Ba$_3$Sc$_4$O$_9$ (No. 176) | r²SCAN | magnetization M: 0.00 μB/atom
KV$_2$Te$_2$ (No. 139) | r²SCAN+rVV10 | formation energy: -0.61 eV per atom
Rb$_3$Y$_2$(AsO$_4$)$_3$ (No. 230) | r²SCAN | magnetization M: 0.00 μB/atom
MgAlBO$_4$ (No. 62), (010) face | r²SCAN+rVV10 | valence band maximum below the vacuum level: 5.11 eV
La3GaP4 (Cmc21) | r²SCAN+rVV10 | theoretical band gap: 0.00 eV
Eu$_3$Cu$_2$Se$_4$ (No. 166) | r²SCAN (remark: the magnetic order is undecided) | largest atom-resolved magnetic moment: 6.84 μ_B | J$_s$: 1.13 T | Fermi-level spin polarization magnitude: 95 % | ferromagnetic stabilization energy relative to the lowest competing magnetic order: 0.0 meV per magnetic atom
Ba$_3$Ti$_2$VN$_6$ (No. 129) | r²SCAN | incompressibility: 108 GPa
InSi$_2$Sb (No. 9) | r²SCAN+rVV10 | magnetization M: 0.00 μB/atom